Simulation summary

We ran DFT (r2SCAN) on HfN (hafnium mononitride) (P63/mmc, #194) (at 5 GPa, started as NiAs type) (remark: doubtful: it includes the strain energy of another functional's geometry) and found that its enthalpy relative to the P63/mmc phase is 354.2 meV/atom.
When GaBAsSb (Pmm2, #25) (+3% uniaxial strain along [100]) is calculated with DFT (LDA) (remark: doubtful), the mean density of states in a window of roughly ±0.2 eV centred on EF is 0.055 states/eV per atom.
When LiCuMn4S8 (F-43m) is calculated with SevenNet-l3i5 (machine-learned potential), the average volume per atom is 16.6 Å3/atom.
We ran PBE0@PBE on CdZn2O3 (Cm, #8) and found that its calculated minimum vertical band gap is 2.524 eV.
When Th2InH4 (I4/mcm, #140) (on the lattice of Th2AlH4) is calculated with DFT (r2SCAN), the bulk modulus B0 is 118 GPa.
We ran revPBE on LaLu2ScO6 (P3m1) and found that its electron effective mass is 1.38 m0.
When Ta3Al3C5 (P63/mmc) is calculated with PET-MAD-S 1.6 (machine-learned potential) (remark: without LO-TO splitting), the top zone-centre optical mode is 885 cm-1.
We ran PET-OMAD-S (machine-learned potential) on AgNaO (P4/mmm, #123) (at 2.5 GPa) and found that its lowest zone-center optical phonon frequency (negative if imaginary) is 50.53 cm-1.
We ran SCAN on GeSn2C3 (C2/m, #12) and found that its mean density of states in a window of roughly ±0.4 eV centred on EF is 0.283 states/eV per atom.
We ran WC on Nb3W3PtAl (R3, #146) and found that its mean density of states in a window of roughly ±0.2 eV centred on EF is 1.171 states/eV per atom.
We ran r2SCAN+D4 on SrAl4 (I4/mmm, #139) (+3% biaxial strain in the (110) plane, other dimensions held) and found that its mean density of states in a window of roughly ±0.2 eV centred on EF is 0.254 states/eV per atom.
We ran hybrid DFT (HSE06) on CdSnMgO3 (Pmm2, #25) (at 12 GPa) and found that its calculated band-gap energy is 1.01 eV.
When BiSbSTe2 (R3m, #160) is calculated with hybrid DFT (HSE06), the calculated band-gap energy is 0.47 eV.
When GeTi3O8 (R3m, #160) is calculated with DFT (LDA) (remark: doubtful), the hole conductivity effective mass (directional harmonic mean) is 1.550 m0.
We ran HSE06@PBE on Ba2InSbS5 (Cmc21, #36) (on the lattice of Ba2InSbSe5) and found that its calculated minimum vertical band gap is 2.407 eV.
We ran rev-vdW-DF2 on Sc2Ge2Te5 (P-3m1, #164) (at 4 GPa) and found that its a is 4.061 Å, its cell length c is 16.53 Å, its density ρ is 6.142 g/cc, its average nearest-neighbor distance is 2.861 Å, its minimum first-shell coordination distance d_min of Sc is 2.805 Å and its maximum first-shell bond length around scandium is 2.992 Å.